ordered Sr0.5Ca0.5P2 [C2], at 3 GPa | r²SCAN | first-shell Ca bond distance (max.): 3.130 Å | ΔV/V_0: -6.153 %
Sr2CaBr6 [C2/m], -0.75% uniaxial strain along [001] | HSE06+D3 | first-shell Ca bond distance (max.): 2.943 Å | average transverse strain: 0.159 %
NaCa2Ga4 [Immm], -2.25% biaxial strain in the (100) plane | r²SCAN | first-shell Ca bond distance (max.): 4.117 Å | strain perpendicular to the (100) plane: 5.904 %
Ca2CdPSb [Cmc21], -0.5% uniaxial strain along [100] | r²SCAN | first-shell Ca bond distance (max.): 3.609 Å | average transverse strain: 0.157 %
SrCaPd2Al4Si2 [C2], +2.4% biaxial strain in the (100) plane | r²SCAN | first-shell Ca bond distance (max.): 3.652 Å | strain perpendicular to the (100) plane: -2.105 %
SrCaPdNiAs4 [P1], -0.5% uniaxial strain along [100] | r²SCAN | first-shell Ca bond distance (max.): 3.509 Å | average transverse strain: 0.184 %
Ca2V3O8 [C2/m], -0.75% biaxial strain in the (001) plane | HSE | first-shell Ca bond distance (max.): 2.406 Å | strain perpendicular to the (001) plane: 0.673 %
Ca2Si3O8 [C2/m], -1% biaxial strain in the (001) plane | HSE | first-shell Ca bond distance (max.): 2.433 Å | strain perpendicular to the (001) plane: 0.851 %